Computed values

When a (100) slab of lithium silver antimonide (Li2AgSb) (Cmcm, no. 63) (12.1 Å film) is calculated with PBE, the electron affinity χ is 2.9 eV.

We ran PBEsol on a (110) slab of GeSiO4 (C2221, no. 20) (14.9 Å film) and found that its electron affinity χ is 4.1 eV.

When a (100) slab of θ-Al2O3 (17.2 Å film) is calculated with PBEsol, the electron affinity χ is 2.5 eV. Experiment gives Al2O3 (amorphous) an electron affinity of 3 eV.

When a (11-20) slab of Cd5SSe2Te2 (R3m, no. 160) (8.9 Å film) is calculated with PBE, the E_vac − E_VBM is 5.5 eV.

When niobium molybdenum arsenide (NbMoAs2) (P-6m2, no. 187) is calculated with PBEsol, the lattice constant a is 3.167 Å, the lattice constant c is 7.520 Å, the ρ_calc is 8.612 g cm⁻³, the average nearest-neighbour interatomic distance is 2.594 Å and the minimum interatomic distance is 2.565 Å.

We ran r2SCAN+D3(BJ) on V(Hf)^0 in hafnium niobium sulfide (HfNbS4) (P-3m1, no. 164) (24-atom cell, from the pure elements) and found that its formation energy E_f is 9.6 eV.

We ran PBE on V(Cu)^0 in copper indium aluminum oxide (Cu2InAlO4) (Pnnm, no. 58) (32-atom cell) (remark: doubtful) and found that its cell spin magnetic moment is 0.421 Bohr magnetons and its max. atomic spin moment ms is 0.140 Bohr magnetons.

We ran LDA on the (010) surface of Ta2NbC3 (Immm) (4.4 Å film) (remark: doubtful: it includes the strain energy of another functional's geometry) and found that its surface formation energy is 2.1 J m⁻².

When a neutral In interstitial in In3GaS6 (R3) (30-atom cell) is calculated with PBEsol (remark: doubtful), the cell spin magnetic moment is 0.025 Bohr magnetons and the max. atomic spin moment ms is 0.002 Bohr magnetons.

When Ag(Ni) (next to 4 Co, 4 Ni and 4 Pd) in Co-Pd-Ni compound Co2PdNi2 (I4mm, no. 107) (1 in 10) is calculated with LDA, the lattice constant a is 2.523 Å, the lattice constant c is 17.62 Å, the average nearest-neighbor distance at the 12-coordinate dopant site is 2.592 Å and the volumetric strain based on volume per atom is 2.176 %.

We ran SevenNet-0 (machine-learned potential) on a (001) slab of magnesium manganese boride (Mg2MnB6) (C2/m, no. 12) (18.4 Å film) and found that its surface formation energy is 1.6 J m⁻².

We ran rev-vdW-DF2 on a 2D sheet of SnGeSe2 (P21/m, no. 11) (2 layers) and found that its E_vac − E_VBM is 4.9 eV.